formula  space group  case  method  remark  result
a-In-Ga-O (In:Ga = 1:5) containing an H_i defect  -  180-atom supercell, sample 4  r2SCAN  a learned potential made the glass; not checked against measurements  mean ΔE over all O sites (reference: most stable form found), charge +1 0.87 eV; σ_E over all O sites, q = +1 0.41 eV
gaseous HfCp(NMe2)3  -  name: (cyclopentadienyl)tris(dimethylamido)hafnium  binary-encounter-Bethe (BEB) theory on Hartree-Fock orbitals with an ωB97M-V threshold  not checked against measurements; Hartree-Fock's electronic state may differ from DFT's  Maxwellian electron-impact ionization rate coefficient at T_e = 2 eV 1.6e-15 m³/s; Maxwellian electron-impact ionization rate coefficient at T_e = 3 eV 9.8e-15 m³/s; Maxwellian electron-impact ionization rate coefficient at T_e = 5 eV 5.5e-14 m³/s; Maxwellian electron-impact ionization rate coefficient at T_e = 10 eV 2.7e-13 m³/s
SiHCl3 adsorbed on Co/Si-terminated CoSi(100) precovered with 7.7 O per nm²  -  1.17 nm² cell  rev-vdW-DF2  the surface itself rearranges; the layer rearranges into a lower form than its reference; an adsorbed state may be short-lived; it may split as it lands; the layer has a lower arrangement that the search missed  closest Cl(ads)–Co(surf) contact 2.35 angstrom; longest Cl-Si bond length in the adsorbate 2.11 angstrom; intra-adsorbate Si–H bond length 1.48 angstrom
gas-phase dissociative ionization e⁻ + ZnMe(tBu) → ZnMe⁺ + tBu + 2 e⁻  -  -  B2GP-PLYP-D3(BJ)//ωB97X-D3(BJ)  not checked against measurements  reaction threshold energy from thermochemistry at 0 K 9.77 eV
Mn_i in amorphous SiO₂  -  in charge state 0, mean value across supercells  DD-PBE0 on r2SCAN geometries  not checked against measurements; a learned potential made the glass; charge or spin leaves the guest in some cells  migration barrier over 10 Å from the lowest-energy site 2.21 eV
non-crystalline HfO₂ carrying 6.7 OH per nm² of surface  -  surface Hf atom (bonded to 6 O, and to O of the adsorbate; 3.3 Å below the adsorbate-free surface's top heavy atom) beside intact adsorbed benzaldehyde, adsorbate coverage of 0.84 per nm²  PBEsol ΔSCF on r2SCAN+rVV10 geometries  its lab check passed, but had no case like this; one small patch, and a learned potential made the glass; its calibration, in a metal, may not carry over; less sure for a transition metal in a compound  Hf 4f7/2 binding energy (referenced to the vacuum level of the adsorbate-free surface, calibrated to one measured line) 20.44 eV
gas-phase dissociative electron attachment e⁻ + GeHMe2 → GeMe2 + H⁻  -  -  CCSD(T)//ωB97X-D3(BJ)  not checked against measurements; a structure keeps a stray imaginary mode  reaction threshold energy from thermochemistry at 0 K 1.57 eV
gas-phase reaction Zr(N(CH3)2)4 + cyclo[CH2SiH2CH2SiH2] → Zr(CH2SiH2CH2SiH2N(CH3)2)(N(CH3)2)3  -  second reactant: a molecular model of a carbosilane ring of two Si; surface modeled: a low-k organosilicate  ωB97M-V//ωB97X-D3(BJ)  not checked against measurements; another of the model's groups binds in the highest saddle, which may lie too low  activation enthalpy at 298 K relative to the separated reactants on the singlet surface 19.5 kJ/mol
reaction [Ni(C₆H₆O₇)(H₂O)₃](aq) ⇌ [Ni(C₆H₅O₇)(H₂O)₃]⁻(aq) + H⁺(aq)  -  ligand, in any protonation state: citrate  ωB97M-V/C-PCM//B3LYP-D4 with no outer waters and a literature proton hydration energy  the same calculation in ωB97M-V/SMD missed its lab check  pKa value at 25 °C 3.5
substitutional hydrogen on an oxygen site, H_O, in amorphous indium gallium zinc oxide (In:Ga:Zn = 3:1:2)  -  charge state +1, H–Zn bonds 1.85 and 1.88 Å, H–In bond 2.04 Å, shortest H–O distance 2.93 Å  r2SCAN  a learned potential made the glass; this method's wavenumbers just missed their lab check  highest harmonic vibrational frequency of H 1083 1/cm; q_Bader(H) -0.48 e
gas-phase dissociation Se(iPr)2 → Se(iPr) + iPr  -  -  r2SCAN-D4//ωB97X-D3(BJ)  not checked against measurements  dissociation energy at 0 K 2.32 eV
step MoF* + H* ⟶ HF* + Mo* on the Mo(321) slab  -  -  rev-vdW-DF2  this method puts whole depositions too far uphill  ΔE_rxn (species adsorbed separately) 1.92 eV
clean Cu(111)  -  reaction Hf(NMe2)4 → C8H23HfN4* + H* (by C-H scission; Hf(NMe2)4 = tetrakis(dimethylamido)hafnium) at a full inhibitor layer of ethanethiol (bound by EtSH → C2H5S* + ½ H2; 6.1 per nm²), less one molecule per cell,, supercell area 1.48 nm², p_gas = 10 Pa  transition-state theory on r2SCAN+rVV10  not checked against measurements; an unconfirmed saddle; with estimated vibrations  Arrhenius activation energy for reaction from the adsorbed state (250 °C) 1.31 eV; log10 of the forward prefactor in s⁻¹ at 250 °C, with the adsorbed state as the initial state 9.9; log10[k(250 °C)/s⁻¹] for the adsorbed precursor state reacting -2.7; log10 of the reaction probability per surface collision at 250 °C -15.4
AuAl₂  No. 225  Alᵢ  LAK + defect scattering theory  not checked against measurements; spin-orbit coupling would change it  dilute-limit defect resistivity per at.% 2.17 μΩ cm per at.%
(0001) surface of AlN with three quarters of the outermost aluminum atoms bonded to OH and the remainder to H₂O  -  band of the O-H stretch of hydrogen-bonded OH2 bonded to Al (the 3rd highest in wavenumber of 6 such; one mode per cell), simulation cell of 1.0 nm²  r2SCAN+rVV10  not checked against measurements; the slab has an unscreened polarization field; noisy force constants  infrared intensity per cell for polarization perpendicular to the surface 4.4 km/mol
combined attack of HF and H₃O⁺ on a ZrF₃-OZr(OH)₃ cluster representing ZrO₂ with Zr–O bond rupture in aqueous medium  -  microsolvated by 3 additional H2O, c(preassociated etchant) = 1 mol/L, entering ligand first adds to the metal center  LC-ωPBE-D3(BJ)/SMD//B3LYP-D4  this method missed its lab check; includes the metal's uptake of water; the metal may hold too few waters; forms with a further bridge, which can be much lower, were left out  G(reactant complex) − G(separated reactants) at 25 °C -136.5 kJ/mol; ΔG of TS1 for Zr-F bond formation at 25 °C with respect to the separate reactants -92.0 kJ/mol; Gibbs energy change at 25 °C from the separated reactants to the first intermediate (bond uncleaved, metal bearing a new group other than water) -169.9 kJ/mol; G_rel of the 2nd TS (2 H transfers, T = 25 °C, zero at isolated reactants) -124.9 kJ/mol; ΔG of the second intermediate vs. separated reactants (bond intact, new ligand other than H2O on the metal, 25 °C) -132.2 kJ/mol; TS3 free energy vs. free reactants (Zr-O bond rupture, 25 °C) -111.9 kJ/mol
Si(100)-(2×1), with one OH and one H on each dimer, and every OH on the same side of the row  -  Hf atom (bonded to 4 I, and to O of the surface) of intact adsorbed HfI4, coverage 0.85 per nm²  r2SCAN+rVV10  -  d_min(Hf–I) 2.68 angstrom; longest Hf–I bond 2.81 angstrom; Hf–O bond length to the surface 2.17 angstrom; height along the surface normal, measured from the adsorbate-free slab's topmost heavy atom 1.9 angstrom
polar orthorhombic (Pca21) ZrO₂ with Mn on 3.12% of the cation sites and compensating vacancies on 1.56% of the O sites  -  cell and ions relaxed to zero stress, single Zr₃₁MnO₆₃ SQS cell  r2SCAN+rVV10  not checked against measurements  unit-cell edge length a 5.265 angstrom; unit-cell parameter b 5.058 angstrom; unit-cell parameter c 5.095 angstrom
amorphous Si3N4 with 4.3 NH2 and 4.3 NH per nm²  -  Mo(CO)6 adsorbed on a full inhibitor layer of butylamine (bound by BuNH2 → C4H11N*; 1.7 per nm²), 1.16 nm² cell  transition-state theory on optB88-vdW//r2SCAN+rVV10  not checked against measurements; one patch of a glass that a learned potential made; the slab has a lower form; with estimated vibrations  Arrhenius desorption activation energy of the intact molecule at 250 °C 0.67 eV; log10 k_des (k_des in s⁻¹) for desorption of the intact molecule at 150 °C 8.4; log10 k_des (k_des in s⁻¹) for desorption of the intact molecule at 250 °C 10.0; log10 k_des (k_des in s⁻¹) for desorption of the intact molecule at 350 °C 11.0
cyclo[CH2CH2CHCHCH] adsorbed on Al/Ir-terminated IrAl(110)  -  -  r2SCAN+rVV10//rev-vdW-DF2  the same calculation in rev-vdW-DF2 missed its lab check  energy of formation from CH₄(g) and H₂(g) 4.39 eV
RuCl₂(CO)* → RuCl(CO)* + Cl* on Ru(0001)  -  -  optB88-vdW//rev-vdW-DF2  this method puts whole depositions too far uphill  ΔE_rxn (species adsorbed separately) -0.81 eV
SnH₃⁺ + NCO + 2e⁻ channel in electron ionization of gas-phase SnH₃(NCO)  -  -  B2GP-PLYP-D3(BJ)//ωB97X-D3(BJ)  not checked against measurements  reaction threshold energy from thermochemistry at 0 K 11.58 eV
AlH(CH₃)₂Cl* dissociation into AlH(CH₃)Cl* and CH₃* on the Al-terminated θ-CuAl₂(001) surface  -  -  optB88-vdW//rev-vdW-DF2  this method puts whole depositions too far uphill; an adsorbate has partly split  ΔE_rxn (species adsorbed separately) -0.11 eV
non-crystalline SiO₂ with 4.1 surface OH groups per square nanometer  -  reaction OH* + nPrCOOH → C4H7O2* + H2O (nPrCOOH = butanoic acid), supercell area of 1.45 nm²  ωB97M-V//r2SCAN+rVV10  not checked against measurements; one patch of a glass that a learned potential made; the slab has a lower form  reaction energy with the products still adsorbed, referenced to the separated reactants -0.69 eV; reaction energy to the fully separated products, referenced to the separated reactants -0.15 eV; E_des of the gaseous product 0.54 eV